First-principles data

With optB88-vdW, we obtain for Sc3CoAl3Si2 (space group P-62m) an electronic density of states near the Fermi level (within about 0.2 eV) of 0.342 states/eV per atom.
With r²SCAN, we obtain for L11 PtCu (space group R-3m) an electronic density of states near the Fermi level (within about 0.2 eV) of 0.393 states/eV per atom, a Fermi velocity averaged over the Fermi surface of 7.969 10⁵ m/s, a directionally averaged bare plasma frequency of 7.171 eV, a basal-plane Drude plasma energy ħω_p of 8.020 eV, a Drude plasma energy ħω_p along the c axis of 5.066 eV and a bulk resistivity × MFP, directional mean of 8.303 10⁻¹⁶ Ω m².